[vdW-DF2] monoclinic H₆Li₃Ni (C2/m, No. 12), at the lattice parameters of Li₃RhH₆: theoretical band gap = 0.00 eV